When gaseous Bi(NMe2)3 (name: tris(dimethylamido)bismuth) is calculated with binary-encounter-Bethe (BEB) theory on G0W0 levels//ωB97X-D3(BJ) (remark: not checked against measurements), the total electron ionization cross section at 8 eV is 0.116 Å², the total electron ionization cross section at 10 eV is 1.18 Å², the total electron ionization cross section at 12 eV is 2.73 Å², the total electron ionization cross section at 15 eV is 5.94 Å², the total electron ionization cross section at 20 eV is 13.0 Å² and the total electron ionization cross section at 30 eV is 22.9 Å².
When gaseous Ru(C6H6) (name: (benzene)ruthenium) is calculated with binary-encounter-Bethe (BEB) theory on Hartree-Fock orbitals with an ωB97M-V threshold (remark: not checked against measurements), the total electron ionization cross section at 8 eV is 0.912 Å², the total electron ionization cross section at 10 eV is 2.15 Å² and the total electron ionization cross section at 12 eV is 3.64 Å².